Simulation summary

formula, symmetry, functional, single-crystal elastic constant C33 [GPa], single-crystal elastic constant C44 [GPa], VRH Poisson's ratio, polycrystalline longitudinal sound velocity [km/s], polycrystalline transverse sound velocity [km/s], Debye temperature (elastic) [K]
Ba1 Mg2 Si2, I4/mmm, DFT (PBEsol), 81.78, 51.84, 0.194, 5.584, 3.441, 396.2